Simulation summary

formula	symmetry	theory	result
La₂Pd₄Ge₃P	No. 115	r²SCAN	ρλ along the worst axis 30.2 ×10⁻¹⁶ Ω m²
Ni₂CoGa	No. 12	r²SCAN	ρλ along the worst axis 12.7 ×10⁻¹⁶ Ω m²; transport spin polarisation 72 %
AgSn₂Sb	No. 166	r2SCAN+rVV10	ρλ along the worst axis 12.2 ×10⁻¹⁶ Ω m²
ZrNbSi	No. 139	r²SCAN	ρλ along the worst axis 20.5 ×10⁻¹⁶ Ω m²
YPd₄Sn₃	No. 6	r²SCAN	ρλ along the worst axis 22.0 ×10⁻¹⁶ Ω m²
Y₂Co₅Ga₂	No. 166	r²SCAN	ρλ along the worst axis 31.3 ×10⁻¹⁶ Ω m²; transport spin polarisation 20 %
TaFeSi	No. 62	r²SCAN	ρλ along the worst axis 26.0 ×10⁻¹⁶ Ω m²
HfZr5C4	C2/m	r²SCAN	ρλ along the worst axis 50.7 ×10⁻¹⁶ Ω m²
Ni5In3Ge2	Cmcm	r²SCAN	ρλ along the worst axis 24.9 ×10⁻¹⁶ Ω m²
TiIr₄Zn₂Ga	No. 123	r²SCAN	ρλ along the worst axis 19.1 ×10⁻¹⁶ Ω m²
CaMg₂Ge	No. 129	r²SCAN	ρλ along the worst axis 441 ×10⁻¹⁶ Ω m²
La₂Ge₂Si	No. 12	r²SCAN	ρλ along the worst axis 45.4 ×10⁻¹⁶ Ω m²
Zr2PdZn3	Fmmm	r²SCAN	ρλ along the worst axis 34.7 ×10⁻¹⁶ Ω m²
Mo₂Ga₂C	No. 194	r²SCAN	ρλ along the worst axis 76.2 ×10⁻¹⁶ Ω m²
YPtGa4	P-1	r²SCAN	ρλ along the worst axis 43.8 ×10⁻¹⁶ Ω m²
TbPtGe₂	No. 71	r²SCAN	ρλ along the worst axis 44.4 ×10⁻¹⁶ Ω m²
Pb2P3O10	Cm	r²SCAN	ρλ along the worst axis 74.6 ×10⁻¹⁶ Ω m²
Sc₂ZnAl₅	No. 55	r²SCAN	ρλ along the worst axis 16.8 ×10⁻¹⁶ Ω m²
Y₃Mg₃Rh₂Ag	No. 189	r²SCAN	ρλ along the worst axis 31.5 ×10⁻¹⁶ Ω m²
LaMg₆Zn₄	No. 187	r²SCAN	ρλ along the worst axis 25.5 ×10⁻¹⁶ Ω m²
Sc₄Zr₂Ga₃N₃	No. 15	r²SCAN	ρλ along the worst axis 51.3 ×10⁻¹⁶ Ω m²
Ca₄NiGa	No. 15	r²SCAN	ρλ along the worst axis 39.2 ×10⁻¹⁶ Ω m²; transport spin polarisation 17 %
MnRh₃	No. 59	r²SCAN	ρλ along the worst axis 26.3 ×10⁻¹⁶ Ω m²
Hf₂TiAs₃	No. 164	r²SCAN	ρλ along the worst axis 20.9 ×10⁻¹⁶ Ω m²